Simulation summary

crystal  case  method  remark  result
amorphous Ga-Zn oxide (Ga:Zn = 1:1)  H atom (neighbours Zn at 2.05 Å (which has 3 O); nearest O at 2.64 and 2.89 Å; H at 0.764 Å) at an O vacancy holding two H (charge +1; as H2; the missing O was bonded to 2 Ga and 2 Zn; nearest metals Ga at 1.9 Å, Zn at 2.4 Å, Zn at 3.0 Å, Zn at 3.0 Å and Ga at 3.1 Å)  HSE06 on r2SCAN geometries  a learned potential made the glass; this form is never the stable one in HSE06  net s spin on the atom (in its PAW sphere) -0.003 electrons
low-density amorphous structure of InGaZnO₄ at 5.53 grams per cubic centimetre  O atom (neighbours In at 2.15 Å (which has 6 O), In at 2.22 Å (6 O), Zn at 2.26 Å (3 O), In at 2.45 Å (5 O), In at 2.46 Å (6 O); 2.69 Å from the defect) at an O vacancy holding one H (charge 0; as H on metal; the missing O was bonded to 1 In and 2 Zn; nearest metals Zn at 1.3 Å, Zn at 2.1 Å, In at 2.1 Å, Ga at 3.1 Å and Zn at 3.7 Å)  r²SCAN  a learned potential made the glass; it may ionize in a larger cell; this form is never the stable one in HSE06  net s spin on the atom (in its PAW sphere) 0.015 electrons; net p spin on the atom (in its PAW sphere) 0.078 electrons
amorphous phase of In-Ga-Zn-O with 1:4:1 cation stoichiometry  O atom (neighbours Ga at 1.87 Å (which has 3 O), Ga at 1.89 Å (4 O), In at 2.21 Å (5 O); 2.8 Å from the defect) at an O vacancy (charge +1; the missing O was bonded to 3 Ga; nearest metals Ga at 1.7 Å, Ga at 2.1 Å, Ga at 2.4 Å, Ga at 3.4 Å and In at 3.6 Å)  HSE06 on r2SCAN geometries  a learned potential made the glass; this form is never the stable one in HSE06  net s spin on the atom (in its PAW sphere) 0.005 electrons; net p spin on the atom (in its PAW sphere) 0.031 electrons
amorphous In-Ga-Zn oxide (In:Ga:Zn = 1:2:1)  O atom (neighbours Zn at 1.91 Å (which has 4 O), Ga at 1.94 Å (4 O), Zn at 2.14 Å (5 O), In at 2.15 Å (6 O); 3.27 Å from the defect) at an O vacancy holding two H (charge +1; as H2; the missing O was bonded to 1 In, 1 Ga and 1 Zn; nearest metals Ga at 2.0 Å, Zn at 2.0 Å, In at 2.9 Å, Ga at 3.1 Å and Ga at 3.2 Å)  HSE06 on r2SCAN geometries  a learned potential made the glass; this form is never the stable one in HSE06  net s spin on the atom (in its PAW sphere) 0.003 electrons; net p spin on the atom (in its PAW sphere) 0.037 electrons
amorphous In-Ga oxide (In:Ga = 1:1)  O atom (neighbours Ga at 1.84 Å (which has 4 O), In at 2.06 Å (4 O), In at 2.27 Å (6 O); H at 2.05 Å; 2.05 Å from the defect) at interstitial H (charge 0; as H on metal; nearest metals In at 1.9 Å, Ga at 2.3 Å, In at 2.5 Å, Ga at 2.9 Å and In at 3.1 Å)  HSE06 on r2SCAN geometries  a learned potential made the glass; the structure isn't a minimum in HSE06; this form is never the stable one in HSE06  net s spin on the atom (in its PAW sphere) 0.005 electrons; net p spin on the atom (in its PAW sphere) 0.123 electrons
amorphous In-Ga-Zn oxide (In:Ga:Zn = 1:3:6)  Ga atom (neighbours O at 1.84, 1.85 and 1.86 Å; nearest metal Zn at 2.62 Å; 3.08 Å from the defect) with the most spin in its sphere at an O vacancy holding one H (charge 0; as H on metal; the missing O was bonded to 2 Ga and 2 Zn; nearest metals Zn at 1.8 Å, Zn at 2.2 Å, Ga at 2.7 Å, Ga at 3.1 Å and Ga at 3.4 Å)  HSE06 on r2SCAN geometries  a learned potential made the glass; this form is never the stable one in HSE06  net s spin on the atom (in its PAW sphere) 0.119 electrons; net p spin on the atom (in its PAW sphere) 0.107 electrons; net d spin on the atom (in its PAW sphere) 0.012 electrons
amorphous In-Ga-Zn oxide (In:Ga:Zn = 2:1:3)  H atom (neighbours Zn at 1.62 Å (which has 3 O), Zn at 1.71 Å (3 O); nearest O at 2.58 and 2.71 Å) at an O vacancy holding one H (charge 0; as H on metal; the missing O was bonded to 2 In and 2 Zn; nearest metals Zn at 1.9 Å, In at 2.0 Å, Zn at 2.0 Å, In at 2.5 Å and In at 3.5 Å)  HSE06 on r2SCAN geometries  a learned potential made the glass; it may ionize in a larger cell; this form is never the stable one in HSE06  net s spin on the atom (in its PAW sphere) 0.016 electrons
amorphous oxide of Ga and Zn in the atomic ratio 1:5  Zn atom (neighbours O at 1.92, 1.97, 2.00 and 2.00 Å; nearest metal Ga at 3.08 Å; 4.64 Å from the defect) at an O vacancy (charge +1; the missing O was bonded to 1 Ga and 2 Zn; nearest metals Ga at 1.8 Å, Zn at 1.9 Å, Zn at 2.6 Å, Zn at 2.8 Å and Zn at 2.9 Å)  r²SCAN  a learned potential made the glass; this form is never the stable one in HSE06  net s spin on the atom (in its PAW sphere) 0.003 electrons; net p spin on the atom (in its PAW sphere) 0.003 electrons; net d spin on the atom (in its PAW sphere) 0.001 electrons
amorphous phase of In-Ga-Zn-O with 1:3:2 cation stoichiometry  O atom (neighbours Zn at 1.99 Å (which has 5 O), Zn at 2.00 Å (4 O), Zn at 2.05 Å (4 O), In at 2.19 Å (5 O); 3.87 Å from the defect) at an O vacancy holding one H (charge 0; as H on metal; the missing O was bonded to 1 In and 3 Ga; nearest metals Ga at 1.7 Å, In at 2.2 Å, Ga at 2.3 Å, Ga at 2.4 Å and Ga at 3.0 Å)  r²SCAN  a learned potential made the glass; this form is never the stable one in HSE06  net s spin on the atom (in its PAW sphere) 0.003 electrons; net p spin on the atom (in its PAW sphere) 0.039 electrons
amorphous oxide of In and Zn in the atomic ratio 1:2  O atom (neighbours Zn at 2.04 Å (which has 5 O), In at 2.10 Å (5 O), In at 2.15 Å (6 O); 3.18 Å from the defect) at an O vacancy (charge +1; the missing O was bonded to 2 In and 1 Zn; nearest metals Zn at 1.7 Å, In at 2.1 Å, In at 2.1 Å, Zn at 2.9 Å and Zn at 3.2 Å)  r²SCAN  a learned potential made the glass; this form is never the stable one in HSE06  net s spin on the atom (in its PAW sphere) 0.003 electrons; net p spin on the atom (in its PAW sphere) 0.069 electrons
amorphous phase of In-Ga-Zn-O with 1:1:2 cation stoichiometry  H atom (neighbours Zn at 1.67 Å (which has 3 O), Zn at 1.68 Å (4 O); nearest O at 2.91 and 2.95 Å) at an O vacancy holding one H (charge 0; as H on metal; the missing O was bonded to 1 In and 2 Zn; nearest metals Zn at 1.8 Å, Zn at 2.2 Å, Zn at 2.8 Å, In at 3.0 Å and Zn at 3.3 Å)  LAK on r2SCAN geometries  a learned potential made the glass; it may ionize in a larger cell; this form is never the stable one in HSE06  net s spin on the atom (in its PAW sphere) 0.008 electrons
amorphous Ga-Zn oxide (Ga:Zn = 5:1)  H atom (neighbours Ga at 2.04 Å (which has 4 O), Ga at 2.14 Å (4 O); nearest O at 2.00 and 2.09 Å) with the most spin in its sphere at interstitial H (charge 0; as H on metal; nearest metals Ga at 2.0 Å, Ga at 2.1 Å, Ga at 2.3 Å, Ga at 2.5 Å and Ga at 3.0 Å)  HSE06 on r2SCAN geometries  a learned potential made the glass; this form is never the stable one in HSE06  net s spin on the atom (in its PAW sphere) 0.294 electrons
amorphous oxide of Ga and Zn in the atomic ratio 2:1  O atom (neighbours Ga at 1.85 Å (which has 4 O), Ga at 1.85 Å (4 O), Ga at 1.95 Å (4 O); 2.75 Å from the defect) at an O vacancy (charge +1; the missing O was bonded to 3 Ga; nearest metals Ga at 1.8 Å, Ga at 1.9 Å, Ga at 2.7 Å, Ga at 3.4 Å and Zn at 3.4 Å)  LAK on r2SCAN geometries  a learned potential made the glass; this form is never the stable one in HSE06  net s spin on the atom (in its PAW sphere) 0.008 electrons; net p spin on the atom (in its PAW sphere) 0.042 electrons
amorphous phase of In-Ga-Zn-O with 1:1:4 cation stoichiometry  O atom (neighbours Zn at 1.93 Å (which has 4 O), Zn at 1.93 Å (4 O), Zn at 1.94 Å (3 O); 2.42 Å from the defect) at interstitial H (charge 0; as H on metal; nearest metals Zn at 1.8 Å, Zn at 1.8 Å, Ga at 3.1 Å, In at 3.1 Å and Zn at 3.2 Å)  HSE06 on r2SCAN geometries  a learned potential made the glass; the structure isn't a minimum in HSE06; this form is never the stable one in HSE06  net s spin on the atom (in its PAW sphere) 0.005 electrons; net p spin on the atom (in its PAW sphere) 0.144 electrons
amorphous Ga-Zn oxide (Ga:Zn = 1:2)  Zn atom (neighbours O at 1.93, 1.96, 2.03 and 2.17 Å; nearest metal Zn at 3.02 Å; 4.6 Å from the defect) at an O vacancy (charge +1; the missing O was bonded to 4 Zn; nearest metals Zn at 1.8 Å, Zn at 2.0 Å, Zn at 2.1 Å, Ga at 2.9 Å and Zn at 3.0 Å)  HSE06 on r2SCAN geometries  a learned potential made the glass; this form is never the stable one in HSE06  net s spin on the atom (in its PAW sphere) 0.003 electrons; net p spin on the atom (in its PAW sphere) 0.002 electrons; net d spin on the atom (in its PAW sphere) 0.001 electrons
amorphous-phase Ga₂O₃  O atom (neighbours Ga at 1.84 Å (which has 4 O), Ga at 1.92 Å (5 O), Ga at 1.93 Å (3 O); 2.7 Å from the defect) at an O vacancy (charge +1; the missing O was bonded to 3 Ga; nearest metals Ga at 1.9 Å, Ga at 2.3 Å, Ga at 2.5 Å, Ga at 2.7 Å and Ga at 2.9 Å)  LAK on r2SCAN geometries  a learned potential made the glass; the structure isn't a minimum in HSE06; this form is never the stable one in HSE06  net s spin on the atom (in its PAW sphere) 0.013 electrons; net p spin on the atom (in its PAW sphere) 0.055 electrons
amorphous oxide of In and Zn in the atomic ratio 5:1  In atom (neighbours O at 2.12, 2.18, 2.22, 2.25 and 2.30 Å; nearest metal Zn at 2.88 Å; 1.95 Å from the defect) with the most spin in its sphere at an O vacancy (charge +1; the missing O was bonded to 1 In and 2 Zn; nearest metals Zn at 1.8 Å, In at 2.0 Å, Zn at 2.3 Å, In at 3.1 Å and In at 3.6 Å)  LAK on r2SCAN geometries  a learned potential made the glass; it may ionize in a larger cell; this form is never the stable one in HSE06  net s spin on the atom (in its PAW sphere) 0.075 electrons; net p spin on the atom (in its PAW sphere) 0.069 electrons; net d spin on the atom (in its PAW sphere) 0.008 electrons
amorphous oxide of In and Ga in the atomic ratio 1:2  Ga atom (neighbours O at 1.84, 1.87, 1.88 and 1.89 Å; nearest metal In at 2.95 Å; 4.27 Å from the defect) at an O vacancy (charge +1; the missing O was bonded to 1 In and 2 Ga; nearest metals Ga at 1.5 Å, Ga at 1.9 Å, In at 2.4 Å, Ga at 3.5 Å and Ga at 3.5 Å)  r²SCAN  a learned potential made the glass; this form is never the stable one in HSE06  net s spin on the atom (in its PAW sphere) 0.007 electrons; net p spin on the atom (in its PAW sphere) 0.007 electrons; net d spin on the atom (in its PAW sphere) 0.001 electrons
amorphous phase of In-Ga-Zn-O with 10:1:1 cation stoichiometry  In atom (neighbours O at 2.07, 2.08 and 2.09 Å; nearest metal In at 3.20 Å; 1.69 Å from the defect) with the most spin in its sphere at an O vacancy (charge +1; the missing O was bonded to 3 In; nearest metals In at 1.7 Å, In at 2.1 Å, In at 2.7 Å, In at 3.0 Å and In at 3.5 Å)  LAK on r2SCAN geometries  a learned potential made the glass; the structure isn't a minimum in HSE06; this form is never the stable one in HSE06  net s spin on the atom (in its PAW sphere) 0.102 electrons; net p spin on the atom (in its PAW sphere) 0.096 electrons; net d spin on the atom (in its PAW sphere) 0.001 electrons
amorphous phase of In-Ga-Zn-O with 3:2:1 cation stoichiometry  H atom (neighbours Ga at 1.57 Å (which has 3 O), Zn at 1.93 Å (4 O); nearest O at 2.43 and 2.63 Å) at an O vacancy holding one H (charge 0; as H on metal; the missing O was bonded to 1 Ga and 3 Zn; nearest metals Zn at 1.7 Å, Ga at 1.8 Å, Zn at 2.0 Å, In at 3.2 Å and Ga at 3.5 Å)  LAK on r2SCAN geometries  a learned potential made the glass; this form is never the stable one in HSE06  net s spin on the atom (in its PAW sphere) 0.001 electrons
amorphous phase of In-Ga-Zn-O with 2:2:1 cation stoichiometry  O atom (neighbours Zn at 2.01 Å (which has 4 O), Ga at 2.09 Å (5 O), In at 2.16 Å (6 O), In at 2.31 Å (6 O); 2.51 Å from the defect) at interstitial H (charge 0; as H on metal; nearest metals Zn at 1.7 Å, Ga at 1.9 Å, In at 2.9 Å, Ga at 3.1 Å and In at 3.1 Å)  HSE06 on r2SCAN geometries  a learned potential made the glass; the structure isn't a minimum in HSE06; this form is never the stable one in HSE06  net s spin on the atom (in its PAW sphere) 0.003 electrons; net p spin on the atom (in its PAW sphere) 0.118 electrons
amorphous phase of In-Ga-Zn-O with 4:2:3 cation stoichiometry  In atom (neighbours O at 2.04, 2.04, 2.06 and 2.07 Å; nearest metal Ga at 3.26 Å; 4.85 Å from the defect) at an O vacancy (charge +1; the missing O was bonded to 1 In, 1 Ga and 1 Zn; nearest metals Ga at 1.9 Å, Zn at 2.4 Å, In at 2.5 Å, Zn at 2.9 Å and In at 3.5 Å)  HSE06 on r2SCAN geometries  a learned potential made the glass; it may ionize in a larger cell; this form is never the stable one in HSE06  net s spin on the atom (in its PAW sphere) 0.006 electrons; net p spin on the atom (in its PAW sphere) 0.002 electrons; net d spin on the atom (in its PAW sphere) 0.001 electrons
amorphous phase of In-Ga-Zn-O with 3:1:1 cation stoichiometry  In atom (neighbours O at 2.06, 2.09, 2.29 and 2.30 Å; H at 1.79 Å; nearest metal Zn at 3.14 Å; 1.79 Å from the defect) at an O vacancy holding one H (charge 0; as H on metal; the missing O was bonded to 4 In; nearest metals In at 2.1 Å, In at 2.1 Å, In at 2.6 Å, In at 2.6 Å and In at 2.9 Å)  LAK on r2SCAN geometries  a learned potential made the glass; it may ionize in a larger cell; this form is never the stable one in HSE06  net s spin on the atom (in its PAW sphere) 0.016 electrons; net p spin on the atom (in its PAW sphere) 0.016 electrons; net d spin on the atom (in its PAW sphere) 0.002 electrons
amorphous oxide of In and Ga in the atomic ratio 1:5  Ga atom (neighbours O at 1.88, 1.89, 1.93 and 1.94 Å; H at 1.96 Å; nearest metal Ga at 2.93 Å; 1.96 Å from the defect) at an O vacancy holding two H (charge +1; as H2; the missing O was bonded to 3 Ga; nearest metals Ga at 2.2 Å, Ga at 2.2 Å, Ga at 2.5 Å, In at 3.5 Å and Ga at 3.7 Å)  r²SCAN  a learned potential made the glass; it may ionize in a larger cell; this form is never the stable one in HSE06  net s spin on the atom (in its PAW sphere) 0.047 electrons; net p spin on the atom (in its PAW sphere) 0.045 electrons; net d spin on the atom (in its PAW sphere) 0.015 electrons
amorphous oxide of In and Zn in the atomic ratio 1:1  O atom (neighbours Zn at 1.93 Å (which has 3 O), Zn at 1.97 Å (4 O), Zn at 1.97 Å (4 O), In at 2.30 Å (6 O); 3.16 Å from the defect) at an O vacancy (charge +1; the missing O was bonded to 2 In and 3 Zn; nearest metals Zn at 1.9 Å, In at 2.2 Å, Zn at 2.4 Å, Zn at 2.6 Å and In at 2.6 Å)  HSE06 on r2SCAN geometries  a learned potential made the glass; it may ionize in a larger cell; this form is never the stable one in HSE06  net s spin on the atom (in its PAW sphere) 0.004 electrons; net p spin on the atom (in its PAW sphere) 0.043 electrons
amorphous phase of In-Ga-Zn-O with 2:3:1 cation stoichiometry  In atom (neighbours O at 2.08, 2.11, 2.12, 2.13 and 2.20 Å; nearest metal Zn at 3.06 Å; 3.22 Å from the defect) at an O vacancy (charge +1; the missing O was bonded to 1 In and 2 Ga; nearest metals Ga at 1.9 Å, In at 2.6 Å, Ga at 2.8 Å, In at 3.2 Å and Ga at 3.5 Å)  HSE06 on r2SCAN geometries  a learned potential made the glass; it may ionize in a larger cell; this form is never the stable one in HSE06  net s spin on the atom (in its PAW sphere) 0.005 electrons; net p spin on the atom (in its PAW sphere) 0.000 electrons; net d spin on the atom (in its PAW sphere) 0.000 electrons
amorphous oxide of In and Ga in the atomic ratio 3:1  In atom (neighbours O at 2.09, 2.10, 2.12, 2.23 and 2.36 Å; nearest metal In at 3.07 Å; 4.68 Å from the defect) at an O vacancy (charge +1; the missing O was bonded to 3 In and 1 Ga; nearest metals Ga at 1.8 Å, In at 2.3 Å, In at 2.4 Å, In at 3.2 Å and In at 3.7 Å)  LAK on r2SCAN geometries  a learned potential made the glass; it may ionize in a larger cell; this form is never the stable one in HSE06  net s spin on the atom (in its PAW sphere) 0.004 electrons; net p spin on the atom (in its PAW sphere) 0.002 electrons; net d spin on the atom (in its PAW sphere) 0.001 electrons
amorphous oxide of In and Zn in the atomic ratio 2:1  Zn atom (neighbours O at 1.86, 1.99, 2.00 and 2.03 Å; H at 1.80 Å; nearest metal Zn at 3.00 Å; 1.8 Å from the defect) at an O vacancy holding two H (charge +1; as two H on metals; the missing O was bonded to 3 In and 1 Zn; nearest metals In at 2.2 Å, In at 2.2 Å, In at 2.5 Å, Zn at 2.6 Å and In at 3.3 Å)  LAK on r2SCAN geometries  a learned potential made the glass; the structure isn't a minimum in HSE06; this form is never the stable one in HSE06  net s spin on the atom (in its PAW sphere) -0.015 electrons; net p spin on the atom (in its PAW sphere) -0.010 electrons; net d spin on the atom (in its PAW sphere) 0.105 electrons
amorphous phase of In-Ga-Zn-O with 2:1:1 cation stoichiometry  In atom (neighbours O at 2.06, 2.15, 2.20, 2.22 and 2.52 Å; nearest metal Ga at 3.04 Å; 1.91 Å from the defect) with the most spin in its sphere at an O vacancy (charge +1; the missing O was bonded to 3 In and 1 Ga; nearest metals In at 1.9 Å, Ga at 2.2 Å, In at 2.7 Å, In at 3.4 Å and In at 3.6 Å)  LAK on r2SCAN geometries  a learned potential made the glass; this form is never the stable one in HSE06  net s spin on the atom (in its PAW sphere) 0.068 electrons; net p spin on the atom (in its PAW sphere) 0.061 electrons; net d spin on the atom (in its PAW sphere) 0.013 electrons
amorphous In-Zn oxide (In:Zn = 1:3)  O atom (neighbours Zn at 1.98 Å (which has 3 O), Zn at 1.99 Å (5 O), Zn at 2.00 Å (5 O), Zn at 2.01 Å (4 O); 2.72 Å from the defect) at an O vacancy holding two H (charge +1; as two H on metals; the missing O was bonded to 1 In and 3 Zn; nearest metals Zn at 1.9 Å, Zn at 2.1 Å, Zn at 2.2 Å, In at 2.4 Å and Zn at 3.0 Å)  LAK on r2SCAN geometries  a learned potential made the glass; the structure isn't a minimum in HSE06; this form is never the stable one in HSE06  net s spin on the atom (in its PAW sphere) 0.002 electrons; net p spin on the atom (in its PAW sphere) 0.063 electrons
amorphous phase of In-Ga-Zn-O with 3:1:2 cation stoichiometry  Zn atom (neighbours O at 1.94, 2.10, 2.10, 2.11 and 2.19 Å; H at 1.89 Å; nearest metal Zn at 2.84 Å; 1.89 Å from the defect) at interstitial H (charge 0; as H on metal; nearest metals Zn at 1.7 Å, Zn at 1.9 Å, Zn at 2.7 Å, In at 3.0 Å and Zn at 3.1 Å)  HSE06 on r2SCAN geometries  a learned potential made the glass; the structure isn't a minimum in HSE06; this form is never the stable one in HSE06  net s spin on the atom (in its PAW sphere) -0.004 electrons; net p spin on the atom (in its PAW sphere) 0.003 electrons; net d spin on the atom (in its PAW sphere) 0.028 electrons